Calculated properties

GGA-PBEsol predicts that a (001)-oriented Co₂ZnSi surface in P4/mmm (ISPIN = 1) has a surface energy σ of 2.2 J m⁻².
r²SCAN gives a (104)-oriented TbMn₂Ge₂ surface in I4/mmm a surface energy σ of 1.2 J m⁻².
RPBE predicts that a (201̄)-oriented Zn₂InBi₅ surface in Cm has a surface energy σ of 0.1 J m⁻².
r²SCAN predicts that the (110) surface of Zr3Ru4In in Im-3m has a surface energy σ of 2.2 J m⁻².
r²SCAN predicts that the (100) surface of Ca4Ir6O19 in I23 has a surface energy σ of 1.0 J m⁻².
r²SCAN gives a (010)-oriented Sm₃Rh₂Ge₃ surface in Cmcm a surface energy σ of 0.9 J m⁻².
r²SCAN gives the (102) surface of Pr2Ni3P4 in P-4m2 (no spin) a surface energy σ of 1.2 J m⁻².
r²SCAN predicts that a (110)-oriented Ni₇Ge surface in Fm3̄m has a surface energy σ of 2.3 J m⁻².
r²SCAN gives a (101)-oriented Co₁₄Pd surface in P4₂/mnm a surface energy σ of 2.2 J m⁻².
r2SCAN+rVV10 predicts that a (112)-oriented GaGe₂Sb surface in I4̄2d has a surface energy σ of 0.8 J m⁻².
r²SCAN predicts that a (110)-oriented CeNiPb surface in F4̄3m (ISPIN = 1) has a surface energy σ of 1.2 J m⁻².
r²SCAN predicts that a (011̄)-oriented Ca₇Ag(O₂)₈ surface in P1 (remark: may be polar) has a surface energy σ of 0.7 J m⁻².
r²SCAN predicts that the (10-11) surface of Pt3Be2 in P-3m1 has a surface energy σ of 2.2 J m⁻².
r2SCAN+rVV10 gives a (201)-oriented YNiGa surface in Pnma (ISPIN = 1) a surface energy σ of 1.6 J m⁻².
r2SCAN+rVV10 gives the (103) surface of BiSc3Te2 in Immm a surface energy σ of 0.5 J m⁻².
r²SCAN predicts that a (112)-oriented Pt₅Ge₂ surface in P4/mmm (remark: perhaps lowered by a distortion) has a surface energy σ of 1.4 J m⁻².
r²SCAN gives the (023) surface of Ga2GeO5 in Cmcm a surface energy σ of 1.1 J m⁻².
r²SCAN gives a (221)-oriented BaPd₃Ag₂ surface in Cmmm a surface energy σ of 1.0 J m⁻².
r²SCAN predicts that a (112̄3)-oriented Ba₃O surface in R3̄ has a surface energy σ of 0.2 J m⁻².
r2SCAN+rVV10 predicts that a (010)-oriented RuAsTe surface in P2₁/c has a surface energy σ of 1.4 J m⁻².
r²SCAN predicts that a (331)-oriented ordered Ta₀.₅Nb₀.₅Tc surface in Fm3̄m has a surface energy σ of 3.3 J m⁻².
r²SCAN predicts that a (101̄1)-oriented ErTi₂Fe₉ surface in R3̄m has a surface energy σ of 2.4 J m⁻².
r²SCAN gives a (111)-oriented cubic zinc nitride surface a surface energy σ of 0.9 J m⁻².
r²SCAN predicts that the (010) surface of Lu2Ir5B4 in Fmmm has a surface energy σ of 2.0 J m⁻².
r²SCAN predicts that a (111)-oriented BFN surface in Fm3̄m has a surface energy σ of 1.2 J m⁻².
r²SCAN gives a (031)-oriented CaAu₂ surface in Imma a surface energy σ of 0.9 J m⁻².
r²SCAN predicts that a (101̄6)-oriented LuCu₂Ga surface in P6₃/mmc has a surface energy σ of 1.5 J m⁻².
r2SCAN+rVV10 gives a (110)-oriented pyrochlore lanthanum dititanate surface in Fd3̄m a surface energy σ of 1.6 J m⁻².
r²SCAN gives a (0001)-oriented BiGaO₃ surface in R3c a surface energy σ of 1.0 J m⁻².
r²SCAN predicts that a (011)-oriented SmCuS₂ surface in P2₁/c has a surface energy σ of 0.6 J m⁻².
r²SCAN predicts that a (201)-oriented InB₁₅As₈P₈ surface in C2 has a surface energy σ of 1.4 J m⁻².
r2SCAN+rVV10 predicts that a (010)-oriented Hg₂CdSe₂S surface in Cmc2₁ has a surface energy σ of 0.3 J m⁻².